Calculated properties

compound & method & remark & result \\
\hline
amorphous Ge28Te60Se12 & r2SCAN+rVV10 & a learned potential made the glass & electronic dielectric constant 14.4; static dielectric constant 26.8 \\
a-Si₀.₈₇Al₀.₁₃O₀.₃₃₇N₁.₀₆₆ & r2SCAN+rVV10 & a learned potential made the glass & density 2.950 g/cm³; Young's modulus 213.454 GPa; mean coordination of the cations 4.028; mean bond length 1.739 Å; formation energy -1.485 eV/atom \\
amorphous 43.6SnO₂-21.2In₂O₃-20.6ZrO₂-14.5ZnO (mol%) & r2SCAN+rVV10 & a learned potential made the glass & mean Born charge (In) 3.35 e; mean Born charge (O) -2.20 e; mean Born charge (Sn) 4.06 e; mean Born charge (Zn) 2.25 e; mean Born charge (Zr) 4.94 e \\
amorphous Al52B48 oxynitride with 49% N & r2SCAN+rVV10 & a learned potential made the glass & harmonic heat capacity (500 K) 1.11 J/(g K); harmonic heat capacity (600 K) 1.20 J/(g K) \\